Calculated properties

MACE-MPA-0 (machine-learned potential) predicts that a Rh6Zn5B(001) slab (Immm) (slab thickness = 12.2 Å) has a surface formation energy of 1.5 J/m². r2SCAN meta-GGA gives an AuIn2(311) slab (Fm-3m) (slab thickness = 7.9 Å) a surface formation energy of 0.8 J/m². HISS predicts that an atomically thin sheet of MgSn4ZnO6 (Cm) (1L) has an electron effective mass m* of 0.85 mₑ. PET-OMat-S (machine-learned potential) predicts that Pd5PtCu4 (P2/m) has a transverse wave speed cT in a polycrystalline solid of 2.198 km s⁻¹ and a Debye temperature (elastic) of 304.5 K. HSE06 hybrid DFT gives the (010) surface of Sr3In4Ga2 (C2/m) (4.9 Å film) a calculated band gap of 0.0 eV. HISS predicts that the (010) surface of CuMnBiSe3 (P21/m) (7.9 Å film) (remark: not the ground state) has a magnetic moment of 0.8 μB/atom. r2SCAN+rVV10 gives the (10-10) surface of Cs5CuSb2 (R-3m) (9.2 Å film) (remark: doubtful: the result may have an error that comes from the set-up or the analysis) an electron affinity χ of 1.6 eV. r2SCAN meta-GGA gives a NaRhS2(11-20) slab (P-3m1) (slab thickness = 9.0 Å) an IP of 4.8 eV. r2SCAN meta-GGA gives a WMo6(001) slab (I4/mmm) (slab thickness = 11.0 Å) an average nearest-neighbor distance ⟨dNN⟩ of 2.667 Å, a separation of the film's two opposite outermost atomic planes of 9.127 Å and a shortest interatomic distance d_min of 2.621 Å. r2SCAN meta-GGA gives a TiCu2Al(10-10) slab (P63/mmc) (slab thickness = 7.1 Å) a WF of 4.0 eV. r2SCAN meta-GGA predicts that a La3Co(001) slab (Pnma) (slab thickness = 6.5 Å) has a WF of 2.5 eV. HISS predicts that a Zr3TaN2(010) slab (Cmcm) (slab thickness = 11.0 Å) has a calculated band gap of 0.0 eV.